First-principles data

[DFT-r2SCAN] Si at a Σ = 13 (431)[-111] symmetric tilt GB in face-centred cubic Cu, solute at its minimum-energy site, area per solute 0.98 nm²: shortest Si-Cu distance from the solute = 2.25 Å, Bader charge of the Si solute = 0.23 e, Voronoi volume of the Si solute = 11.0 Å³
[rev-vdW-DF2] N2H4 adsorbed on Mo(321) precovered with 6.3 I per nm², 1.11 nm² cell: shortest bond from adsorbate N to surface Mo = 2.27 Å, N-H bond length within the adsorbate = 1.03 Å, N-N bond length within the adsorbate = 1.46 Å
[harmonic transition-state theory on rev-vdW-DF2] the reaction Si3H8* → SiH3SiH2* + SiH3* on Si-terminated CoSi2(111) precovered with 6.3 CH2CHCH2 per nm², 1.12 nm² cell (remark: this method missed its lab check on clean surfaces' barriers; the surface itself rearranges; the search may have missed a lower arrangement of the layer; no saddle, and the path may rise further): log10 of the forward rate constant in s⁻¹ (200 °C) = -15.9, log10 of the forward rate constant in s⁻¹ (300 °C) = -10.6, log10 of the forward rate constant in s⁻¹ (400 °C) = -6.9, log10 of the reaction probability per collision from the gas (300 °C, if the layer doesn't block it) = -23.1
[r2SCAN on HSE06 geometries] cubic yttrium oxide (Ia-3), F-for-O substitution complexed with a F-for-O substitution, charge -1, spin 1/2, about C1 symmetry, nucleus: Y with 4 O at 2.19 to 2.34 Å and 1 F at 2.34 Å, with the most spin (remark: hardly checked against measurements for such a metal; the orbital term is left out, and may be large; the isotropic part lacks core polarization): isotropic ⁸⁹Y hyperfine coupling a = -41.6 MHz, axial ⁸⁹Y hyperfine coupling b (A∥ = a + 2b) = -2.56 MHz
[rev-vdW-DF2] bare Ru(0001), band of the C-H stretch of CH3 bonded to two Ru (the lower in wavenumber of 2 such; one mode per cell) at the reacting site after the step AlMe3 → AlMe2* + Me*, 1.0 nm² cell (remark: not checked against measurements; the product may have lower forms): infrared intensity (per cell, field normal to the surface) = 0.2 km/mol
[PW6B95-D3(BJ)//ωB97X-D3(BJ)] protonolysis reaction Sn(CH3)I3(g) + HI(g) → SnI4(g) + CH4(g) (remark: the same calculation in ωB97M-V missed its lab check on activation energies): activation enthalpy at 298 K (from separated reactants, singlet path) = 133.1 kJ/mol
[harmonic transition-state theory on optB88-vdW//rev-vdW-DF2] CCCHO* dissociation to CHCC* + O* at the (100) surface of rhodium (remark: the same calculation in rev-vdW-DF2 missed its lab check on barriers): log10 of the forward rate constant in s⁻¹ (200 °C) = 0.7, log10 of the forward rate constant in s⁻¹ (300 °C) = 2.9, log10 of the forward rate constant in s⁻¹ (400 °C) = 4.4, log10 of the backward rate constant in s⁻¹ (300 °C, per site at unit coverages) = 6.0
[LC-ωPBE-D3(BJ)/SMD//B3LYP-D4] aqueous cleavage of the Si-O bond of Si(OSiH3)2(O⁻)-OSiH3 (a cluster model of SiO2 in an alkali) by water (helped by H3PO4), microsolvated by 3 extra waters, 1 mol/L etchant, associative route (remark: this method missed its lab check): Gibbs energy of the product complex relative to the separated reactants (25 °C) = -38.3 kJ/mol
[r2SCAN+rVV10//rev-vdW-DF2] splitting of CH2N(CH)CH2* into co-products CH2NCH2* and CH* on the (111) face of platinum (remark: the same calculation in rev-vdW-DF2 missed its lab check): activation barrier from the adsorbed reactant = 0.74 eV
[HSE06 on r2SCAN+rVV10 geometries] wz-AlN:Ga,La with 8.33% Ga and 8.33% La as percentages of all cation sites, σ = 0, Al40Ga4La4N48 SQS (one configuration), lowest path found for P reversal of 48 f.u., no constraint on the path: theoretical band gap (at the transition state) = 3.57 eV
[DFT-r2SCAN] zinc in place of an titanium atom in amorphous Ti35Al15N50, unweighted average over sites (remark: a learned potential made the glass): Bader charge of Zn = 0.89 e, Bader volume of Zn = 11.2 Å³, magnetic moment of Zn = 0 μB, distance from Zn to its nearest atom = 2.02 Å
[DFT-r2SCAN] gallium nitride (P6_3mc), ordered alloy formed by replacing 1 out of every 6 Ga atoms with Sc, wurtzite, charge-neutral Ga5ScN6 supercell, space group P31m (remark: good to about 1 Å³): volume change per Sc atom (from the pure host) = 5.6 Å³
[DFT-r2SCAN] amorphous multicomponent oxide with In, Ga and Zn cations in a mole ratio of 3:2:1, O atom (bonded to 1 In and 2 Ga; 2.81 Å from the defect) at an O vacancy with one H 2.8 Å away (charge -1; as H on metal; the missing O was bonded to 4 In; the metals nearest to the vacant site are In at 1.7 Å, In at 2.0 Å, In at 2.2 Å, In at 2.4 Å and Ga at 3.4 Å) (remark: not checked against measurements; a learned potential made the glass; it may ionize in a larger cell; metals trap two of the electrons, and in HSE06 such forms are almost never as stable as charge +1; without the cell's charged background, about 0.2 eV higher per unit of positive charge; with the core hole its sign may differ): initial-state O 1s binding-energy shift (relative to its element's mean in the defect-free film) = -0.24 eV, initial-state O 1s binding-energy shift (relative to the same atom without the defect) = -0.06 eV
[BEEF-vdW on rev-vdW-DF2 geometries] bare (1-102)-oriented α-Al2O3 substrate, ordered monolayer of the alcohol C18H38O (R-OH → RO* + H*, R = octadecyl, H* on a surface anion), 4.11 molecules per square nanometre, with 1 in the computational cell (remark: not checked against measurements): reaction energy per molecule (from the uncoated surface and the gas, negative if favourable) = -2.56 eV
[DFT-r2SCAN] ordered Hf0.5Zr0.5O2 (Pc), O self-interstitial, μ_tot(q = +1) = 1 μB, μ_tot(q = 0) = 0 μB (remark: one charge is never the lowest (negative U); such values missed their lab check): effective phonon energy (charge +1, along the +1/0 configuration coordinate) = 27 meV, relaxation energy (charge 0, from the geometry of charge +1) = 1.01 eV, Huang Rhys factor (charge 0, from the geometry of charge +1) = 25, effective phonon energy (charge 0, along the +1/0 configuration coordinate) = 33 meV, emission width at 0 K (electron capture at charge +1) = 0.54 eV
[r2SCAN molecular dynamics] Si(100)-(2×1) surface with all dimers doubly occupied by Cl (one per dimer atom), one impact of a neutral 25 eV Xe atom, impinging normally, impact parameters 1.91 Å (Si, 1.2 Å below the top) and 0.14 Å (Si, 2.5 Å below the top), slab 0 K, depth below the host's uppermost atom, negative if above (remark: one trajectory, not a mean): kinetic energy of the projectile (at 1.3 fs) = 25.04 eV, kinetic energy of the projectile (at 11.6 fs) = 24.97 eV, kinetic energy of the projectile (at 22.3 fs) = 24.53 eV, kinetic energy of the projectile (at 33.2 fs) = 23.32 eV, kinetic energy of the projectile (at 44.5 fs) = 21.68 eV, kinetic energy of the projectile (at 56.1 fs) = 20.94 eV
[r2SCAN on HSE06 geometries] wurtzite aluminum nitride (P6_3mc), Co-for-Al substitution, charge +1, spin 5/2, about C3v symmetry, nucleus: Al with 4 N at 1.88 to 1.92 Å, 3.13 Å from the atom with the most spin, mean of 6 alike (remark: the isotropic part lacks core polarization): isotropic ²⁷Al hyperfine coupling a = 1.29 MHz, axial ²⁷Al hyperfine coupling b (A∥ = a + 2b) = 0.84 MHz
[DFT-r2SCAN] Ti in place of Al at the Al3Sc(111) / TaN(0001) (WC-type, Ta-terminated) coincidence interface, solute coverage 1 atom per 0.87 nm², 1:4 coincidence cell, 0° rotation, TaN strained -1.6% and -1.6% (remark: not checked against measurements; an idealized interface, with no sites tried inside the TaN; the host has moments that may be an artifact; the conductor would break within itself first): free-surface segregation energy from a substitutional site in bulk Al3Sc (negative if bound) (solute on the Al3Sc fracture surface) = 0.00 eV
[rev-vdW-DF2] OH-terminated amorphous SiO2 (4.1 OH nm⁻²), band of the bend of OH bonded to Si (mixed with the bend of OH bonded to Ru and Si; the lower in wavenumber of 2 such; one mode per cell) at the reacting site before the step O-H* + O-Ru(EtCp)* → (O)2Ru* + EtCpH (earlier: Ru(EtCp)(dmpd) binds at O-H and loses dmpd as Hdmpd; dmpd = 2,4-dimethylpentadienyl), computational cell 1.5 nm² in area (remark: such values missed their lab check in r2SCAN+rVV10; one small patch, and a learned potential made the glass): harmonic wavenumber = 951 cm-1
[B3LYP-D4/C-PCM] second transition state in the aqueous cleavage of the Si-C bond of Si(OH)3-CH3 (a cluster model of a low-k organosilicate) by acid hydrolysis with H3O⁺, 4 further explicit waters, etchant at 1 mol/L, dissociative path; at this point: H transfer: Si-C distance (bond to the leaving group) = 3.092 Å, magnitude of the imaginary frequency = 303 cm-1
[r2SCAN+rVV10] Ruddlesden-Popper-type Ba4Zr3O10, (001)-oriented film under +2% biaxial strain, space group Cmce (No. 64), ideal RP cell setting with a ≤ b (remark: this method missed its lab check; r2SCAN+rVV10 missed a lab check of how strain shifts anatase's soft mode): soft-mode frequency along a = 82 cm-1, soft-mode frequency along b = 82 cm-1, soft-mode frequency along c = 133 cm-1, soft-mode share of the ionic permittivity along a = 0.43, soft-mode share of the ionic permittivity along b = 0.43, soft-mode share of the ionic permittivity along c = 0.36
[HISS] HfO2 (Pca21), In on Hf's site, net spin 1 μB at charge 0 and 0 μB at charge -1 (remark: the same atoms are lower as another defect; such values missed their lab check): vertical emission energy if radiative (electron capture at charge 0) = 4.42 eV, vertical photoionization energy (hole release from charge 0) = 2.54 eV
[transition-state theory on r2SCAN+rVV10] amorphous GeSe, reaction Ge-Ge + HF → Ge-F + H-Ge of one molecule with one Ge-Ge bond, at one 2.62 Å bond picked for a low transition state, with the attacked Ge bonded to 2 Se and 2 Ge, and the leaving Ge to 1 Se and 2 Ge at angles of 81° and 101° to the bond (remark: not checked against measurements; a learned potential made the glass; other bonds change too; no tunnelling or back reaction): log10 of the prefactor in s⁻¹ (including the zero-point term, 25 °C) = 14.6, log10 of the rate constant in s⁻¹ (once the molecule is beside the bond, 400 °C) = 8.7, log10 of the rate per bond in s⁻¹ (in equilibrium with the gas at 1 bar, 400 °C) = -0.4, log10 of the prefactor in s⁻¹ (including the zero-point term, 400 °C) = 13.8, log10 of the rate constant in s⁻¹ (once the molecule is beside the bond, 900 °C) = 10.6, log10 of the rate per bond in s⁻¹ (in equilibrium with the gas at 1 bar, 900 °C) = 2.4
[optB86b-vdW] a bilayer of BiTeBr (Te-Bi-Br from the bottom) in AbC AcB stacking, sites lettered from the bottom, anions in capitals (remark: not checked against measurements): electrostatic potential step (vacuum above minus below) = -1538.9 mV, interlayer shear mode of rigid layers = 11.8 cm-1, interlayer breathing mode of rigid layers = 22.2 cm-1
[DFT-r2SCAN] zincblende gallium arsenide (F-43m), W interstitial defect, μ_tot(q = +1) = 1 μB, μ_tot(q = 0) = 0 μB (remark: such values missed their lab check): emission width at 0 K (hole capture at charge 0) = 0.11 eV
[DFT-r2SCAN] Zn_Al defect near the interface between amorphous Al2O3 and the amorphous In3GaZn2O8 beneath it, z = 0.3 Å into a-In3GaZn2O8 (z = 0 at interface 1), bonding neighbors: 5 O (remark: one site in one model; shallow levels aren't counted): stable charge with the Fermi level at the VBM of amorphous In3GaZn2O8 = 0.00 e, stable charge with the Fermi level at the CBM of amorphous In3GaZn2O8 = -1 e
[DFT-r2SCAN] amorphous multicomponent oxide with In, Ga and Zn cations in a mole ratio of 3:1:2, O atom (bonded to 1 In, 1 Ga and 2 Zn; to 1 In and 3 Zn without the defect; 2.79 Å from the defect) at interstitial H (charge +1; as a hydroxyl; nearest metals Ga at 2.3 Å, In at 2.7 Å, In at 2.7 Å, In at 2.9 Å and In at 2.9 Å) (remark: such values missed their lab check; a learned potential made the glass; includes a lasting rearrangement of the glass; the sign means little, as η is near 1): quadrupole coupling C_Q of ¹⁷O = -3.09 MHz, field-gradient asymmetry η = 0.95
[PBE0-D3(BJ)/SMD//B3LYP-D4 with 12 explicit outer waters] the aqueous equilibrium [Ge(H2O)4]²⁺ + C2H3O2⁻ ⇌ [Ge(C2H4O2)(OH)(H2O)]⁺ + 2 H2O, ligand, in any protonation state: acetate (remark: the same calculation in ωB97M-V/SMD missed its lab check; the method's mean absolute error on like measurements is 3.3 log units; a species may have a lower form): log10 of the binding constant at 25 °C = 5.5
[r2SCAN on r2SCAN+rVV10 geometries] amorphous Ta2O5 surface at a coverage of 4.7 OH per nm², adsorbed product of the step O-AlMe(OiPr)* + H2O → O-Al(OH)(OiPr)* + CH4 (earlier: AlMe2(OiPr) monomer binds at O-H and loses Me as CH4), coverage 0.79 × 10¹⁴ cm⁻² (remark: one small patch, and a learned potential made the glass; the surface is metastable, as it has a lower form; the product may have lower forms): shift of the vacuum level by the adsorbate (relative to the adsorbate-free surface) = 0.59 eV
[ωB97X-D3(BJ)] gaseous Hf(SiCl3)(NMe2)3⁻, doublet, anion of: tris(dimethylamido)(trichlorosilyl)hafnium: largest N-Hf-Si angle = 116 degrees
[HSE06 on r2SCAN geometries] amorphous multicomponent oxide with In, Ga and Zn cations in a mole ratio of 1:3:2, Ga atom (bonded to 4 O; 3.54 Å from the defect) at an O vacancy with one H 2.5 Å away (charge -1; as H on metal; the missing O was bonded to 2 In, 1 Ga and 1 Zn; the metals nearest to the vacant site are In at 1.8 Å, In at 1.9 Å, Ga at 2.3 Å, Zn at 2.5 Å and Zn at 3.7 Å) (remark: such values missed their lab check; a learned potential made the glass; metals trap two of the electrons, and in HSE06 such forms are almost never as stable as charge +1): quadrupole coupling C_Q of ⁷¹Ga = -9.2 MHz
[r2SCAN with a full core hole] amorphous indium gallium oxide with an atomic In:Ga ratio of 1:2, O atom (neighbours Ga at 1.86 Å (which has 4 O), Ga at 1.87 Å (4 O), In at 2.10 Å (4 O)), undefected host, quenched structure no. 7, broadening width 1 eV, energies corrected to reproduce the experimental peak in ZnO (remark: such values missed their lab check; a learned potential made the glass): onset of the O K-edge absorption (where the cross-section reaches 0.25 Mb) = 532.22 eV, centroid of the O K-edge absorption (over 528 to 548 eV) = 538.26 eV, peak energy of the O K-edge absorption (1st of 3 peaks) = 535.5 eV, peak energy of the O K-edge absorption (2nd of 3 peaks) = 538.0 eV, peak energy of the O K-edge absorption (3rd of 3 peaks) = 541.2 eV